Simulation summary

compound; space group; system; functional; remark; phonon mean free path ℓ at which the normalised accumulated κ is 50% [nm]
ZnInGaO4 (indium gallium zinc oxide); No. 160; indium-site silicon (Si_In), ordered model, charge +1, no free-carrier scattering, 1e20 defects/cm³, 300 K, relaxation-time approximation; HSE06 (partly with r²SCAN force constants) + T-matrix and Boltzmann transport; "the same calculation in r2SCAN missed its lab check on dopants that give free carriers; the defect's scattering is probably a little low; the real, disordered material conducts heat much less well"; 180
monoclinic ZrO2; P21/c; As on Zr's site, charge -1, no free-carrier scattering, 1e20 defects/cm³, 300 K, relaxation-time approximation; HSE06 (partly with r²SCAN force constants) + T-matrix and Boltzmann transport; "the same calculation in r2SCAN missed its lab check on dopants that give free carriers; the defect's scattering is probably a little low; the host's anharmonic force constants fit less well than usual"; 27